Task: estimate the r2SCAN on HSE06 geometries result for a substitutional Y impurity at the Zr site adjacent to a substitutional N impurity at the O site in m-ZrO₂ (charge +3, spin 1/2, on the O site with 3 Zr at a mean 2.09 Å, about C1 symmetry, nucleus: Zr with 7 O at 2.02 to 2.35 Å, 3.15 Å from the atom with the most spin) (remark: the isotropic part lacks core polarization; in a test radical the isotropic part was over 25% off the all-electron value).
Answer: ⁹¹Zr anisotropic hyperfine coupling constant b (A∥ = a + 2b) -2.31 MHz